First-principles data

Formula & Symmetry & System & Method & Remark & Result \\
\hline
Ag5 Zr1 & P4/mmm & Cd dopant on an Ag site (site 3 of 3), 1 out of 20 & LDA & - & near-Fermi-level density of states (DOS, window half-width ≈ 0.4 eV) 0.499 states/eV per atom \\
ordered Mg$_{0.375}$Cd$_{0.625}$Se & Pm & - & MN15 & - & calculated maximum bandgap in the neighbourhood of the Fermi energy 3.415 eV; calculated energy gap between occupied and unoccupied states 3.415 eV \\
C1 K1 N1 Se1(010) & P2$_{1}$/c & 3.7 Å thick & BEEF-vdW & doubtful: it includes the strain energy of another functional's geometry & specific surface energy 0.17 J/m2 \\
Au1 Pd7 & Fm-3m & - & r2SCAN-L & - & near-Fermi-level density of states (DOS, window half-width ≈ 0.4 eV) 1.611 states/eV per atom \\